We ran scalar-relativistic r2SCAN on an isolated pair of neutral F and As atoms (lowest electronic state found, classical scattering by the repulsive part of the potential, F striking As at rest, by laboratory energy) (remark: not checked against measurements) and found that its nuclear stopping cross section (at 125 eV) is 103 eV Å², its nuclear stopping cross section (at 376 eV) is 189 eV Å², its nuclear stopping cross section (at 1254 eV) is 297 eV Å² and its nuclear stopping cross section (at 3761 eV) is 402 eV Å². When the reaction Ru(PhEt)(Et-chd) → Ru(PhEt)* + Et-chd* (Ru(PhEt)(Et-chd) = (1-ethyl-1,4-cyclohexadiene)(ethylbenzene)ruthenium) at a full inhibitor layer of (dimethylamino)trimethylsilane (bound by SiMe3(NMe2) → SiC5H14N* + ½ H2; 1.9 per nm²) on bare Ru(0001) (1.57 nm² cell) is calculated with r2SCAN+rVV10 (remark: not checked against measurements; a spectator ligand has slipped on or left its metal; the inhibitors move aside, over an unknown barrier), the reaction energy (from the separated reactants to the adsorbed products) is -0.53 eV. When one Cl2 molecule in SiO2 (amorphous, densified) (lowest-energy solute site in one amorphous cell, centred 2.48 Å from the nearest atom of the solute-free host, minimum solute–host separation r(Cl–O) = 2.78 Å) is calculated with r2SCAN on r2SCAN+rVV10 geometries (remark: not checked against measurements; the glass is a bond-switching model; for the intact gas, which may also react with the glass), the solution energy (from the free gas, negative if bound) is 0.74 eV. When a Ga atom (bonded to 4 O; 3.79 Å from the defect) at interstitial H (charge -1; as H on metal; nearest metals Zn at 1.7 Å, In at 1.9 Å, Ga at 3.1 Å, Ga at 3.4 Å and Zn at 3.4 Å) in InGaZnO4 in a low-density amorphous state at 5.53 g/cm³ is calculated with LAK on r2SCAN geometries (remark: such values missed their lab check; a learned potential made the glass; usually not the lowest form at this charge), the quadrupole coupling C_Q of ⁷¹Ga is -23.0 MHz. When ion-pair production in the gas phase (e + OAc → CH3CO⁺ + O⁻ + e) (parent molecule: the neutral radical of the acetato ligand) is calculated with ωB97M-V//ωB97X-D3(BJ) (remark: not checked against measurements), the thermochemical threshold energy at 0 K is 9.81 eV. We ran ωB97M-V/C-PCM//B3LYP-D4 on the aqueous cleavage of the Si-F bond of Si(OH)F2-F by OH⁻ (3 further explicit waters, etchant at 1 mol/L, associative path) (remark: this method missed its lab check) and found that its Gibbs energy barrier at 25 °C (largest rise from the reactants or any minimum reached first) is 47.8 kJ/mol and its log10 of the Eyring rate per bond in s⁻¹ (25 °C, 1 mol/L of etchant) is 4.4. We ran optB88-vdW//rev-vdW-DF2 on a (110)-oriented surface of TiSi2 [#70] (outer planes as cut: Si2/Si2/Ti2/Si2 at depths of 0.0/0.7/1.4/2.1 Å, axes: 4.8 × 8.3 × 8.5 Å) (remark: not checked against measurements; in this method the crystal is unstable against its neighbouring phases) and found that its surface energy (at mid-range chemical potentials) is 1.8 J/m². We ran DLPNO-CCSD(T)/CBS//B3LYP-D4 plus ωB97M-V/SMD solvation on the aqueous-phase process Si(OH)3(NHCH3) + H3PO4 → CH3(NH2) + Si(OH)3(OP(O)(OH)2) (1 M undissociated species in pure water, implicit solvent only) (remark: checked against only a few measurements) and found that its Gibbs energy of reaction at 25 °C is -45.4 kJ/mol. We ran r2SCAN + T-matrix and Boltzmann transport on the Gd_Mg defect in MgO (charge state +1, free-carrier scattering neglected, defect concentration 1 × 10²⁰ cm⁻³) (remark: this method missed its lab check on dopants that give free carriers) and found that its mean phonon-defect scattering rate from the mass change alone (2 THz) is 5.5 ns⁻¹, its mean phonon-defect scattering rate from the mass change alone (3 THz) is 140 ns⁻¹, its mean phonon-defect scattering rate from the mass change alone (4 THz) is 360 ns⁻¹, its mean phonon-defect scattering rate from the mass change alone (6 THz) is 53 ns⁻¹, its mean phonon-defect scattering rate from the mass change alone (8 THz) is 28 ns⁻¹ and its mean phonon-defect scattering rate from the mass change alone (12 THz) is 21 ns⁻¹. When the reaction MoF6 → MoF5* + F* on bare amorphous Al2O3 substrate (1.11 nm² of surface per supercell) is calculated with rev-vdW-DF2//r2SCAN+rVV10 (remark: r2SCAN+rVV10 missed its lab check on barriers; a higher saddle may lie on the way; one patch of a glass that a learned potential made; the adsorbed molecule has a nearly broken bond), the activation barrier (from the adsorbed state) is 0.09 eV. When interstitial C near the interface of SiO2 with the ±c faces of 4H-SiC (1.0 Å into the amorphous SiO2 from interface 1, the Si face, (0001), of 4H-SiC against SiO2, bonded to 1 H + 1 O + 1 Si at charge +2, bonded to 1 O + 3 Si at charge -2) is calculated with DFT-HSE06 (remark: one site in one model; one charge is only metastable; includes a wider rearrangement of the stack; the defect moves or rebonds away from this site; this method missed its lab check), the transition level above valence band of 4H-SiC (0/-1) is 4.25 eV, the transition level below conduction band of 4H-SiC (0/-1) is -1.12 eV, the transition level above valence band of amorphous SiO2 (0/-1) is 6.48 eV and the transition level below conduction band of amorphous SiO2 (0/-1) is 1.00 eV. When an isolated Ni⁰–Ni⁰ atom pair (lowest electronic state found, unrestricted calculation) is calculated with scalar-relativistic PBE0 (remark: unlike r2SCAN's), the net number of unpaired spins (1.2 Å apart) is 0.00. When MoCl5 adsorbed on a full inhibitor layer of thiophene (bound by thiophene → C4H4S*; 2.6 per nm²), less one molecule per cell, on bare Mo(110) (1.54 nm² cell) is calculated with transition-state theory on r2SCAN+rVV10 (remark: not checked against measurements; with estimated vibrations), the Arrhenius activation energy of molecular desorption (400 °C) is 4.22 eV, the log10 of the prefactor of molecular desorption in s⁻¹ (400 °C) is 18.1, the log10 of the rate constant of molecular desorption in s⁻¹ (250 °C) is -22.7, the log10 of the rate constant of molecular desorption in s⁻¹ (400 °C) is -13.6 and the log10 of the rate constant of molecular desorption in s⁻¹ (550 °C) is -7.8. When the reaction O-H* + MoO2Br2 → O-MoO2Br* + HBr on amorphous HfO2 surface with an OH density of 6.7 nm⁻² (1.19 nm² of surface per supercell) is calculated with HSE06-D3(BJ)//r2SCAN+rVV10 (remark: not checked against measurements; one patch of a glass that a learned potential made), the reaction energy (from the separated reactants to the adsorbed products) is -1.58 eV, the reaction energy (from the separated reactants to the separated products) is -1.27 eV and the desorption energy of the gaseous product is 0.32 eV. We ran DFT-r2SCAN on the P21/c monoclinic phase of HfO2 with Sn dopants occupying 3.12% of cation sites (zero stress, one Hf31SnO64 special quasirandom structure (SQS)) and found that its mean static permittivity (at fixed strain) is 17.6, its lowest principal static permittivity (at fixed strain) is 14.5, its middle principal static permittivity (at fixed strain) is 18.2 and its highest principal static permittivity (at fixed strain) is 20.1. When Co(CH2CHCH2)* → Co(CH2CHCH)* + H* on Co/Si-terminated CoSi(100) is calculated with rev-vdW-DF2 (remark: this method missed its lab check), the activation barrier from the adsorbed reactant is 0.69 eV. When a t-Hf0.5Zr0.5O2 (112) slab in vacuum (P42/nmc, 8 cation layers) (indexed on a 3.6 × 3.6 × 5.2 Å cell, Hf and Zr in alternate planes, with 1 × (3 O replaced by 2 N) on each face per 37 Å² cell) is calculated with one-shot HSE06 on r2SCAN+rVV10 orbitals and geometries (remark: not checked against measurements; it may have no barrier to the lower form; only metastable), the surface energy (mean of both faces, relative to the crystal and free NH3 and H2O at 0 K) is 3.3 J/m² and the energy relative to the bulk monoclinic (P21/c) phase and free NH3 and H2O at 0 K is 1072.6 meV per cation. We ran r2SCAN+rVV10 with PBEsol's Born charges and ε∞ on Al-doped anatase TiO2 with 1 Al on the Ti sublattice and 1 H at interstitial sites per 8 f.u. (lowest-energy arrangement identified, zero stress, space group P1, ideal anatase setting with a ≤ b, monodomain, clamped (constant-strain) response at 0 K) (remark: this method missed its lab check) and found that its permittivity between fields of ±1 MV/cm (along b) is 50.0, its polarization induced by 1 MV/cm (along b, in the stiffer sense) is 4.33 μC/cm², its energy density stored at 1 MV/cm (along b, in the stiffer sense) is 2.15 J/cm³, its polarization induced by 1 MV/cm (along b, in the softer sense) is 4.34 μC/cm² and its energy density stored at 1 MV/cm (along b, in the softer sense) is 2.16 J/cm³. We ran detailed balance with unit sticking on rev-vdW-DF2 on CH3CH2CH2CH3 on Ir(111) (remark: this method missed its lab check on binding energies) and found that its log10 of the desorption rate constant in s⁻¹ (200 °C) is 10.3, its log10 of the desorption rate constant in s⁻¹ (300 °C) is 11.2 and its log10 of the desorption rate constant in s⁻¹ (400 °C) is 11.8. We ran LAK on r2SCAN geometries on interstitial H (charge 0; as H on metal; nearest metals Ga at 2.1 Å, Ga at 2.2 Å, Ga at 2.9 Å, Ga at 2.9 Å and In at 3.1 Å) in a-InGaO (In:Ga = 1:5) (remark: not checked against measurements; a learned potential made the glass; the structure isn't a minimum in HSE06; this form is never the stable one in HSE06) and found that its standard deviation of the whole ESR pattern from In, Ga and H hyperfine splittings is 21.5 mT, its standard deviation of the whole ESR pattern from In, Ga and H hyperfine splittings (without the nucleus that adds most) is 8.0 mT and its participation ratio of the spin (as a share of a cell of about 180 atoms) is 0.021. We ran RPBE//rev-vdW-DF2 on the reaction HI* → H* + I* on Al/Ni-terminated NiAl(110) precovered with 10.7 O per nm² (slab area 0.94 × 10⁻¹⁴ cm² per cell) (remark: the surface itself rearranges; any barrier to entering the layer is left out; the saddle is mainly another motion than the bond's breaking) and found that its energy of the transition state relative to the gas-phase reactant is 0.31 eV. We ran r2SCAN-D4//PBE0-D3(BJ) on the gas-phase reaction As(OMe)3 + NH3 → As(NH2)(OMe)2 + MeOH (remark: not checked against measurements) and found that its reaction enthalpy at 298 K is 28.1 kJ/mol. We ran r2SCAN+rVV10 on a surface N atom (bonded to H and 3 Ti, and to Hf of the adsorbate; 0.1 Å above the adsorbate-free surface's top heavy atom; one of 2 alike) beside the adsorbed product of the step N-H* + Hf(NMe2)4 → N-Hf(NMe2)3* + HNMe2 on NH-terminated TiN(111) (1 ML of NH on the sites of the next N layer) (areal coverage of 1.08 per square nanometer) (remark: an idealized termination; the product may have lower forms) and found that its bond length N-H is 1.02 Å, its shortest bond length N-Ti is 2.06 Å, its longest bond length N-Ti is 2.15 Å and its bond length N-Hf (to the adsorbate) is 2.44 Å. When C11b-WSi2 (314) twin is calculated with PBEsol + Landauer transport (remark: the same calculation in r2SCAN missed its lab check on pure metals' clean boundaries; may not be converged; sensitive to the cell, as the crystal has few channels), the specific resistance is 7.84 fΩ m², the mean electron reflection probability is 55.5 % and the Landauer conductance per area is 0.07080 ×10¹⁵ S/m².